DFT results

At the r²SCAN+U fit to orders, mean field level, FeO₆SbSr₂ (I4/m) (transition: Néel) shows a Néel temperature in the mean-field approximation from a fit to the energies of magnetic configurations of 93 K.

According to r²SCANh, BLa₃N₄ (Cmc2₁) has a magnetization M of 0.0 μ_B/atom.

At the DD-r²SCANH with spin-orbit coupling level, ordered Hf₀.₅Ti₀.₅NCl (P2₁/m) shows a DD-r²SCANH Eg(min. direct) − Eg(fundamental) of 0.00 eV.

At the DFT-r2SCAN level, NSbThZn (P4/nmm) shows a formation energy of -1.2 eV atom⁻¹.

At the r²SCAN+rVV10 level, AgFe₂LiTe₄ (P222) shows an atomic volume of 28 Å^3/atom.

At the PBEsol+DMFT at 600 K with a fixed double counting, paramagnetic level, Ni₅Sr (P6/mmm) (double counting: fixed, kelvin: 600) shows a DMFT-calculated electronic gap of the paramagnet of 0.0 eV, a DFT+DMFT mass enhancement factor of 2.0, a Sommerfeld constant per formula unit calculated within DMFT of 46.8 mJ/(mol K²), a DMFT long-time local moment along one axis in the paramagnetic state, maximum over sites of 0.3 Bohr magnetons and a maximum root-mean-square z component of the instantaneous local moment in DMFT of 1.01 Bohr magnetons.

At the DFT-PBE level, CuLi₆O₁₀ (Cm) shows a magnetization M of 0.1 μ_B/atom.

At the DFT-HSE06 level, cubic perovskite Cl₃PbRb shows a theoretical Eg (direct) of 2.65 eV.

At the DFT-r2SCAN level, N₂S₃Sc₄ (C2/m) shows a formation energy of -2.1 eV atom⁻¹.

According to PBEsol, quasi-harmonic to first order, Co₄Sc₃Si₈Zr₅ (Pm) has an orientationally averaged linear TEC α at T = 300 K (GGA-PBEsol) of 7.9 ppm/K, an average αL (PBEsol, 300–1000 K) of 8.8 ppm/K, a PBEsol Grüneisen parameter γ at 300 K of 1.49 and a (∂P/∂T)_V at 300 K from PBEsol of 3.54 MPa/K.

According to DFT-PBE, B₂O₉S₂ (C2) has a theoretical Eg (direct) of 6.76 eV.

At the DFT-HSE06 level, MnO₆Se₂ (P2₁/c) shows a theoretical energy gap of 3.5 eV.

According to r²SCAN+rVV10, cristobalite-like GeSe₂ (I-42d) has a magnetization M of 0.0 μ_B/atom.

At the DFT-PBE level, Mg₂Sn (I4/mmm) shows a formation energy of -0.1 eV atom⁻¹. Experimentally, Mg2Sn (CaF2 type (C1), Fm-3m) has a formation enthalpy of -80.5 kJ/mol (298 K).

At the DFT-r2SCAN level, O₅Rb₂SiTi (Cm) shows a mass density of 3.21 g cm⁻³ and an energy of cohesion of 5.57 eV atom⁻¹.

According to optB88-vdW, AuAsTe (Pca21) has a mass density of 8.33 g cm⁻³.

According to r²SCAN+rVV10, ordered Ba₀.₅Sr₀.₅I₂ (P2₁/m) has a mass density of 5.05 g cm⁻³ and an energy of cohesion of 3.67 eV atom⁻¹.

At the DFT-r2SCAN level, CoGaLa (P4/nmm) shows a mass density of 6.84 g cm⁻³, an energy of cohesion of 4.24 eV atom⁻¹ and a DOS(EF) of 0.669 per eV per atom.

According to r²SCAN+rVV10, Pb3ScAl3O6(PO4)2 (P321) has a magnetization M of 0.0 μ_B/atom.

At the DFT-r2SCAN level, HfLu₂O₅ (C2/c) shows a mass density of 9.32 g cm⁻³, an energy above the lowest-energy combination of other phases of 55 meV per atom and an energy of cohesion of 7.45 eV atom⁻¹.

At the DFT-r2SCAN level, Pb₃PrTe₅Tl (R3m) shows a formation energy of -0.8 eV atom⁻¹.

At the r²SCAN+D4 level, P4S10 (P-1) shows a mass density of 2.08 g cm⁻³ and an energy above the lowest-energy combination of other phases of -8 meV per atom. As measured, it has a density of 2.03 g/cm³ (298 K).

According to DFT-r2SCAN, Be₃CuGaTe₅ (P1) has an atomic volume of 24 Å^3/atom.

At the r²SCAN0 level, YF3 (P31c) shows a formation energy of -4.6 eV atom⁻¹. When YF3 (Pnma) is measured, the formation enthalpy is -1718.8 kJ/mol, or -4.4535 eV/atom (298 K).